Computed values

Q: What does HSE06 on r2SCAN+rVV10 geometries give for polar orthorhombic (Pca21) HfO2 with La on 6.25% of the cation sites and H on 3.12% of the anion sites (stress-free, one quasi-random Hf30La2O62H2 cell, uniform polarization reversal through the tetragonal structure) (remark: not checked against measurements; the tetragonal structure is distorted)?
A: The polarisation switching barrier is 78.0 meV per formula unit.

Task: estimate the r2SCAN+rVV10 result for polar orthorhombic (Pca21) ZrO2 with Ce on 12.5% of the cation sites ((111) film at +2% biaxial strain, one quasi-random Zr28Ce4O64 cell, uniform polarization reversal with the polar and spacer layers swapping roles) (remark: not checked against measurements).
Answer: polarisation switching barrier 16.9 meV per formula unit, energy of the switched state relative to the initial state, with the dopant sites unchanged 5.5 meV per formula unit, half the switched polarization along c 42.0 μC cm⁻² and spontaneous polarisation normal to the film surface, P_s,⊥ 23.9 μC cm⁻²

Q: What does PBEsol give for polar orthorhombic HfO2 (space group 29) with cation-site Sr at 6.25% and compensating O vacancies on 3.12% of the O sublattice ((001) film at 0% biaxial strain, one quasi-random Hf30Sr2O62 cell, uniform polarization reversal through the tetragonal structure) (remark: not checked against measurements; the tetragonal structure is distorted)?
A: The polarisation switching barrier is 66.3 meV per formula unit, the energy of the switched state relative to the initial state, with the dopant sites unchanged is 59.4 meV per formula unit and the half the switched polarization along c is 41.4 μC cm⁻².

Task: estimate the r2SCAN+rVV10 result for Hf0.25Zr0.75O2 (Pca2₁) doped with Si at 3.12% of the cation sublattice (stress-free, one quasi-random Zr24Hf7SiO64 cell, uniform polarization reversal with oxygen crossing the cation planes, through Pbcm) (remark: not checked against measurements).
Answer: polarisation switching barrier 150.2 meV per formula unit, energy of the switched state relative to the initial state, with the dopant sites unchanged -0.4 meV per formula unit and half the switched polarization along c 72.8 μC cm⁻²

Task: estimate the r2SCAN result for polar orthorhombic (Pca21) HfO2 with Si on 3.12% of the cation sites and Sn on 3.12% of the cation sites (stress-free, one quasi-random Hf30SiSnO64 cell, uniform polarization reversal through the tetragonal structure) (remark: not checked against measurements; the tetragonal structure is distorted).
Answer: polarisation switching barrier 42.5 meV per formula unit, energy of the switched state relative to the initial state, with the dopant sites unchanged 5.5 meV per formula unit and half the switched polarization along c 46.4 μC cm⁻²

Task: estimate the r2SCAN+rVV10 result for polar orthorhombic (Pca21) Hf0.5Zr0.5O2 with Se on 3.12% of the anion sites (stress-free, one quasi-random Hf16Zr16O62Se2 cell, uniform polarization reversal with the polar and spacer layers swapping roles) (remark: not checked against measurements).
Answer: polarisation switching barrier 108.4 meV per formula unit, energy of the switched state relative to the initial state, with the dopant sites unchanged 49.7 meV per formula unit and half the switched polarization along c 58.4 μC cm⁻²

Task: estimate the r2SCAN+rVV10 result for polar orthorhombic (Pca21) Hf0.5Zr0.5O2 with Sr on 3.12% of the cation sites and W on 3.12% of the cation sites (stress-free, one quasi-random Hf15Zr15SrWO64 cell, uniform polarization reversal through the tetragonal structure) (remark: not checked against measurements; probably an upper bound).
Answer: polarisation switching barrier 43.2 meV per formula unit

Q: What does r2SCAN+rVV10 give for wz-GaN:Mg,Si with 8.33% Mg and 8.33% Si as percentages of all cation sites ((0001) film at +2% biaxial strain, one quasi-random Ga40Mg4Si4N48 cell, uniform polarization reversal through the layered hexagonal structure) (remark: not checked against measurements)?
A: The polarisation switching barrier is 444.7 meV per formula unit, the energy of the switched state relative to the initial state, with the dopant sites unchanged is 2.1 meV per formula unit and the half the switched polarization along c is 127.3 μC cm⁻².

Q: What does r2SCAN give for ZrO2 (polar orthorhombic, Pca2_1) co-doped with La on 3.12% and Sc on 3.12% of cation sites, with charge-compensating vacancies on 1.56% of the O sublattice (stress-free, one quasi-random Zr30LaScO63 cell, uniform polarization reversal through the tetragonal structure) (remark: not checked against measurements)?
A: The polarisation switching barrier is 33.8 meV per formula unit, the energy of the switched state relative to the initial state, with the dopant sites unchanged is 21.1 meV per formula unit and the half the switched polarization along c is 46.2 μC cm⁻².

Q: What does LDA give for polar orthorhombic Hf0.5Zr0.5O2 (space group 29) with cation-site Lu at 6.25% and compensating O vacancies on 1.56% of the O sublattice ((111) film at -2% biaxial strain, one quasi-random Hf15Zr15Lu2O63 cell, uniform polarization reversal through the tetragonal structure) (remark: not checked against measurements)?
A: The polarisation switching barrier is 36.7 meV per formula unit, the energy of the switched state relative to the initial state, with the dopant sites unchanged is 11.0 meV per formula unit and the half the switched polarization along c is 54.7 μC cm⁻².

Q: What does r2SCAN+rVV10 give for Al-doped ferroelectric ZrO2 (Pca21, 12.5% cation substitution, 3.12% of O sites vacant for charge compensation) with dopants filling adjacent (001) cation planes one after another (stress-free, Zr28Al4O62 cell, uniform polarization reversal with oxygen crossing the cation planes, through Pbcm) (remark: not checked against measurements; the polar phase is strongly distorted)?
A: The polarisation switching barrier is 93.9 meV per formula unit, the energy of the switched state relative to the initial state, with the dopant sites unchanged is -0.1 meV per formula unit and the half the switched polarization along c is 75.1 μC cm⁻².

Task: estimate the HSE06 on r2SCAN+rVV10 geometries result for wz-GaN:Ca,Ti with 16.7% Ca and 16.7% Ti as percentages of all cation sites ((0001) film at 0% biaxial strain, one quasi-random Ga32Ca8Ti8N48 cell, lowest unconstrained path found for polarization reversal in 48 formula units) (remark: not checked against measurements).
Answer: polarisation switching barrier 68.9 meV per formula unit